A Bi_{Te} center (6-fold site) in CsYZnTe3 (space group #63) (1 in 18) was studied in WC, where its theoretical largest energy gap near the Fermi level equals 1.019 eV and its theoretical electronic gap between occupied and empty levels equals 0.000 eV.